Simulation summary

Pb4ZnS2Se3 (space group R-3m)
functional: DFT-PBEsol
remark: doubtful: the gap is so narrow that the bands may be crossed or inverted
computed bandgap energy: 0.02 eV